Calculations on the gas-phase dissociative electron attachment e⁻ + Ti(OMe)4(SMe2) → Ti(OMe)4⁻ + Me2S with r²SCAN-D4//ωB97X-D3(BJ) (remark: not checked against measurements) yield a thermochemical threshold at 0 K of 0.29 eV. Calculations on the gas-phase dissociative ionization e⁻ + Ga(NH2)(NHtBu)2 → Ga(NHtBu)2 + NH2⁺ + 2 e⁻ with ωB97M-V//ωB97X-D3(BJ) (remark: not checked against measurements) yield a thermochemical threshold at 0 K of 14.90 eV. With r²SCAN-D4//ωB97X-D3(BJ), we obtain for the gas-phase dissociative ionization e⁻ + Cu(nacnac)(SMe2) → Cu(nacnac)⁺ + Me2S + 2 e⁻ (nacnac: N,N'-dimethyl-2,4-pentanediiminato) (remark: not checked against measurements) a thermochemical threshold at 0 K of 7.82 eV. Calculations on CF₃⁻ formation from Te(CF₃)₂ by gas-phase DEA with loss of neutral Te(CF₃) with CCSD(T)//ωB97X-D3(BJ) (remark: not checked against measurements) yield a thermochemical threshold at 0 K of 0.38 eV.